When Nb1 S4 W1 [Pm] is calculated with r2SCAN+rVV10, the mass per unit volume is 6.00 g/cm³, the formation energy ΔE<sub>cp</sub> relative to the most competing phases is 14 meV/atom, the atomization energy per atom is 5.64 eV per atom and the total density of states (TDOS) at E<sub>F</sub> is 0.36 per eV per atom. We ran r²SCAN on F4 Li1 Pd1 [I4<sub>1</sub>md] and found that its maximum altermagnetic splitting ΔE<sub>max</sub> is 0.19 eV, its mean altermagnetic band splitting is 0.022 eV and its energy of the lowest non-altermagnetic order relative to the lowest altermagnetic order is 1.1 meV per magnetic atom.